Calculated properties

We ran SCAN on Ca6CuPdGa6Sn4 (P-62m) (remark: doubtful: it includes the strain energy of another functional's geometry) and found that its E_f is -0.57 eV/atom.